First-principles data

Calculations on C₂H₄ adsorbed on bare hexagonal La₂O₃(0001) (undissociated, 0.83 molecules/nm²) with r2SCAN+rVV10 yield an energy cost of deforming the surface to its adsorbed geometry of 0.02 eV, an adsorbate contribution to the deformation energy of 0.00 eV, an interaction energy of the strained adsorbate and surface in the distortion/interaction analysis of -0.41 eV, a non-local dispersion part of the adsorption energy of -0.17 eV, a ΔZPVE upon adsorption of 0.04 eV and a harmonic wavenumber of the highest-frequency adsorbate mode of 3225 cm-1. Calculations on the band of the Hf-N stretch of N bonded to two C and Hf (mixed with the rock of CH3 bonded to N; the higher in wavenumber of 2 such; one mode per cell) at the reacting site after the step Hf(NMe2)4 → Hf(NMe2)3* + NMe2* on Ru(0001) surface with a (2×2) overlayer of O in hcp hollows at 0.25 ML coverage (1.0 nm² surface cell) with DFT (PBEsol) (remark: not checked against measurements; the product may have lower forms) yield an IIR per cell (E ⊥ surface) of 0.0 km/mol. Calculations on a free-standing [100] nanowire (d = 0.81 nm) of zirconium trialuminide (I4/mmm) (Strukturbericht D0₂₃, 12 atoms per translational repeat, stoichiometry Al₉Zr₃, at 300 K, longitudinal current) with DFT (r2SCAN) (remark: not checked against measurements; magnetic here, unlike the bulk, perhaps spuriously; functionals differ widely on its moments; its moments gain little, and may vanish with more k-points) yield a ballistic Landauer conductance of 3.55 G₀, a ballistic conductance per unit cross-sectional area of 0.533 ×10¹⁵ S/m², a ballistic conductance per area normalized to the bulk value of 1.22, a conductivity ratio σ/σ_bulk assuming equal, constant relaxation times of 0.468 and a majority-spin fraction of the ballistic conductance of 31 %. Calculations on layered hexagonal (held flat) GaN with Ca on 4.17% of the cation sites and Sn on 4.17% of the cation sites (stress-free, one quasi-random Ga44Ca2Sn2N48 cell) with HSE06 on r2SCAN+rVV10 geometries (remark: not checked against measurements) yield a valence-band-edge shift from the wurtzite phase, referenced to the anions of 0.48 eV and a ΔCBM vs. wurtzite, anion alignment of 0.00 eV.